Simulation summary

[vdW-DF-cx] LuSe₂ [P4/nmm]: E_form = -1.52 eV per atom
[DFT-r2SCAN] Sc3Hf6Ir6PdPt2Bi3Sb6 [P3m1]: E_form = -1.02 eV per atom
[DFT-r2SCAN] TiSnO₄ [Cmmm]: E_form = -2.57 eV per atom
[r2SCAN+rVV10] alpha-MnTe [P63/mmc]: E_form = -0.56 eV per atom [experimental value: formation enthalpy -26.6 kcal/mol (298 K, calorimetry)]
[r2SCAN+U] Ta₂VO₆ [Pbcn]: E_form = -3.02 eV per atom
[DFT-r2SCAN] CuGe3Si [R-3m]: E_form = 0.01 eV per atom
[DFT-r2SCAN] Sr2Y3N3H4 [I4/mmm]: E_form = -1.22 eV per atom
[DFT-r2SCAN] Ca₃YSi₄ [Pmm2]: E_form = -0.66 eV per atom
[r2SCAN+U] WSiO₄ [I4₁/amd], non-spin-polarized: E_form = -2.23 eV per atom
[DFT-r2SCAN] Sc₃Zr₂Mo₄C₉ [R-3m]: E_form = -0.54 eV per atom
[DFT-r2SCAN] NaInSb₃As [Pnma]: E_form = -0.27 eV per atom
[DFT-r2SCAN] Cu5Zn4Al [R-3m]: E_form = -0.14 eV per atom
[DFT (LDA)] ThCr2Si2-type BaPd₂As₂: E_form = -0.80 eV per atom
[DFT-r2SCAN] NaMgMn₂GeAs [P4mm]: E_form = -0.43 eV per atom
[r2SCANh] ordered In₀.₁₂₅Al₀.₈₇₅N [Cm]: E_form = -1.42 eV per atom
[DFT-r2SCAN] ZnSn₂Cl₆ [P-1]: E_form = -1.22 eV per atom
[r2SCAN+D4] ScSiTe [P4/nmm]: E_form = -0.81 eV per atom
[r2SCAN+D4] Hg3O(NO3)N [P3m1]: E_form = -0.14 eV per atom
[r2SCAN+D4] Ge₆As₂P₆Se₃ [P31m]: E_form = -0.04 eV per atom
[r2SCAN+rVV10] KBaHgAs [F-43m]: E_form = -0.78 eV per atom
[r2SCAN+D4] LiCuS [F-43m]: E_form = -0.83 eV per atom
[DFT-HSE06] GeB₂O₅ [P2₁]: E_form = -2.13 eV per atom
[r2SCAN+U] SrTa₂V₂O₁₁ [Cc]: E_form = -2.94 eV per atom
[DFT-r2SCAN] ScTiNbB6 [P63/mmc]: E_form = -1.01 eV per atom